Computed values

crystal	case	functional	remark	⁷¹Ga quadrupole coupling constant (C_Q) [MHz]
amorphous Ga2O3	Ga atom (bonded to 5 O at 1.88 to 2.01 Å) (the highest in coupling of 3 such), defect-free, quenched sample 3	r²SCAN with semicore states	such values missed their lab check; a learned potential made the glass	20.0
amorphous InGaZnO_x (In/Ga/Zn molar ratio 1/3/2)	Ga atom (bonded to 5 O at 1.86 to 2.21 Å), melt-quench model no. 3, without defects	HSE06 on r²SCAN geometries	such values missed their lab check; a learned potential made the glass	14.1
low-density amorphous InGaZnO4 (4.75 g/cm³)	Ga atom (bonded to 4 O at 1.81 to 1.89 Å) (the higher in coupling of 2 such), melt-quench model no. 7, without defects	HSE06 on r²SCAN geometries	such values missed their lab check; a learned potential made the glass; the sign means little, as η is near 1	17.6
amorphous ternary oxide containing gallium and zinc in a mole ratio of 1 to 2	Ga atom (bonded to 4 O at 1.83 to 1.89 Å), melt-quench model no. 1, without defects	r²SCAN with semicore states	such values missed their lab check; a learned potential made the glass	18.0